compound  symmetry  case  observed  theory  remark  result
Co5Pd  Amm2  -  -  AM05  -  net spin moment 1.44 μB/atom
alpha-quartz SiO2  P3221, no. 154  -  formation enthalpy = -910.94 kJ/mol (alpha quartz)  WC  doubtful: it includes the strain energy of another functional's geometry  E_f -2.84 eV atom⁻¹
Bi4AsO4Br  C2/m, no. 12  -  -  DFT-PBE  -  lattice constant a 12.93 angstrom; unit-cell edge length b 3.932 angstrom; c lattice constant 8.142 angstrom; calculated density 8.718 g/cm³; mean NN distance 2.445 angstrom; lattice angle β of the conventional cell 104.0 deg
Sn3Sb2  Pn-3m, no. 224  same cell size and shape as Sn3As2  unstrained Sn3Sb2 (phase not stated): band gap = 0 eV (a metal, no gap)  DFT-r2SCAN  -  theoretical E_g 0.00 eV